Crystal  Space group  System  Theory  Result
ZnHfO3  R3c  -  HSE06  computed direct gap E_g^dir 5.34 eV; theoretical density 8.36 g/cc; energy above the convex hull of competing phases 73 meV atom⁻¹
Zr3WOs3  R-3  -  the RPA on formation and cohesion (on r2SCAN's orbitals)  cohesive energy E_coh from ACFDT-RPA 7.84 eV atom⁻¹
LuOF  R-3m  -  r²SCAN  formation enthalpy -4.1 eV atom⁻¹
AgIn(CO3)2  R-3  -  HSE06  computed direct gap E_g^dir 4.40 eV; computed band gap including spin-orbit coupling 4.26 eV; theoretical density 4.73 g/cc; energy above the convex hull of competing phases -66 meV atom⁻¹
Ba6AgS5  P-3m1  (01-14)-oriented surface  r2SCAN+rVV10  work function 2.0 eV
Ti2Ir2SnTe  I-42d  -  r²SCAN  average volume per atom 19 Å^3/atom
Ga7AlO12  R-3  -  HSE06  computed band-gap energy 5.0 eV
Ca5Si2N6  C2/m  -  r²SCAN  formation enthalpy -1.3 eV atom⁻¹